Within HSE06 ΔSCF on r²SCAN+rVV10 geometries, a surface Hf atom (bonded to 6 O, and to N of the adsorbate; 3.0 Å below the adsorbate-free surface's top heavy atom) beside reacted Sn(NMe2)4 (turned into C8H25N4Sn (with H from the slab, on Hf and O)) on amorphous HfO2 with 6.7 OH per nm² (coverage 0.84 per nm²) (remark: its lab check passed, but had no case like this; one small patch, and a learned potential made the glass; its calibration, in a metal, may not carry over; other products may be lower; less sure for a transition metal in a compound) is found to have a Hf 4f7/2 BE (vs. E_vac of the adsorbate-free surface, one-point calibration to experiment) of 20.95 eV.